Simulation summary

With RPBE, we obtain for diffusion of the pair of substitutional Ti and a vacancy on Si sites along the (011) twin boundary in MnP-type NiSi (remark: not checked against measurements) a defect segregation energy with respect to bulk NiSi (negative = bound) of -0.33 eV.